Computed values

Mg$_4$In$_3$Ga$_2$, (110) slab, thickness ≈ 8 Å, indices referred to the ordered cell, Hg substituted for the outermost In
functional: DFT (LDA)
theoretical band gap: 0.00 eV

CoPt$_4$Ni$_3$Si$_8$ (Pm), substitutional Au impurity at the Pt site (site 1 of 4), 1 of 8 replaced
functional: DFT-PBEsol
substitution energy: 1.76 eV

Mg2C (Fm-3m), (111) surface, 12.5 Å film
functional: evGW0@r²SCAN
theoretical band gap: 1.79 eV

zinc aluminate spinel (Fd$\bar{3}$m), substitutional Rh impurity at the Zn site, 1 of 8 replaced
functional: DFT-r2SCAN
lattice constant a: 8.112 Å
mean distance from the doped site to its 4 nearest neighbours: 2.062 Å
change in volume per atom: 1.165 %

CdZn$_5$S$_3$Se$_3$ (Cm)
functional: vdW-DF-cx
theoretical widest gap near the Fermi level: 1.343 eV
theoretical gap between filled and empty levels: 1.343 eV

orthorhombic gadolinium indate, neutral Gd vacancy, periodic cell with 40 atoms
functional: DFT-r2SCAN
net spin moment of the cell: 48.06 μB
largest spin moment on one atom: 6.758 μB

TaMoAs2 (P-3m1), (10-10) surface, 11.5 Å film
functional: DFT-PBEsol
density of states within about 0.2 eV of the Fermi level: 0.547 states/eV per atom

SrZnGa (P6$_3$/mmc)
functional: PET-OMat-S (machine-learned potential)
remark: doubtful: it relaxed to a cell whose proportions differ from the given one's by over 8%; without LO-TO splitting
highest zone-center phonon: 165 cm⁻¹

Si$_2$GeSn (R3m), substitutional C impurity at the Sn site (site 1 of 2), 1 of 8 replaced
functional: DFT-r2SCAN
substitution energy: 1.74 eV

Ti6CN2O3 (C2/m)
functional: DFT-PBEsol
lowest optical phonon at the zone centre (negative if imaginary): 182.3 cm⁻¹

Nb$_3$Au$_2$ (I4/mmm), substitutional Fe impurity at the Au site, 1 of 10 replaced
functional: DFT-PBEsol
density of states within about 0.4 eV of the Fermi level: 0.743 states/eV per atom
spin polarisation near the Fermi level: -7.12 %
net spin moment of the cell: 1.76 μB
largest spin moment on one atom: 1.869 μB

InAlO$_3$ (R3c), (11$\bar{2}$0) face, t$_{film}$ = 10.3 Å
functional: HISS
remark: doubtful: it includes the strain energy of another functional's geometry
surface energy: 1.55 J/m²

HfNiAuAl (P$\bar{3}$m1), neutral Al vacancy (next to 6 Ni), periodic cell with 32 atoms
functional: DFT-HSE06
density of states within about 0.4 eV of the Fermi level: 0.349 states/eV per atom

Sc$_5$ZrIn$_4$ (P4/mmm)
functional: MACE-MPA-0 (machine-learned potential)
remark: doubtful: it relaxed to a cell whose proportions differ from the given one's by over 8%
shear modulus (Hill average): 35.86 GPa
Young's modulus (Hill average): 90.77 GPa
elastic constant C11: 112.3 GPa
elastic constant C12: 21.91 GPa
elastic constant C13: 57.41 GPa
elastic constant C33: 84.09 GPa

IrRh (R$\bar{3}$m)
functional: DFT-PBEsol
density of states within about 0.4 eV of the Fermi level: 1.140 states/eV per atom

La2AuZnSi2 (P-6m2), neutral Au vacancy, 24-atom cell, from the pure elements
functional: TM
remark: doubtful: it includes the strain energy of another functional's geometry
formation energy: 2.05 eV